Crystal & Space group & System & Theory & Result \\
\hline
cobalt disilicide & Fm-3m & CaF2-type lattice under a superposed triaxial tension of 2 GPa, sheared in the (001) plane in the [110] direction, other stresses relaxed, referenced to the hydrostatic state & DFT (PBEsol) & true shear stress at a shear strain of 1.4% 1.32 GPa; true shear stress at a shear strain of 3.5% 3.27 GPa; true shear stress at a shear strain of 7% 6.26 GPa; true shear stress at a shear strain of 10.5% 8.62 GPa \\
boron nitride & P63mc & wurtzite-type, sheared along [2-1-10] on (0001) with the remaining stresses relaxed to zero & RPBE & true shear stress at a shear strain of 1.4% 4.53 GPa; true shear stress at a shear strain of 3.5% 11.3 GPa; true shear stress at a shear strain of 7% 22.3 GPa; true shear stress at a shear strain of 10.5% 32.8 GPa; true shear stress at a shear strain of 14% 42.5 GPa; true shear stress at a shear strain of 17.5% 51.1 GPa \\
ZrO2 & Pca21 & polar orthorhombic structure, axes b < c < a, in shear on (001) along [100], other stresses relaxed & DFT (PBEsol) & true shear stress at a shear strain of 1.4% 1.19 GPa; true shear stress at a shear strain of 3.5% 2.88 GPa; true shear stress at a shear strain of 5.2% 4.15 GPa; true shear stress at a shear strain of 6.1% 4.68 GPa; true shear stress at a shear strain of 7% 5.02 GPa; true shear stress at a shear strain of 7.9% 4.92 GPa \\